Calculated properties

[HSE06 hybrid DFT] AgSi2Sb2As (Cc): calculated bandgap energy = 0.00 eV
[DFT (PBEsol)] orthorhombic Mg₂SbAs₃ (Cmc2₁): calculated Eg (direct) = 0.579 eV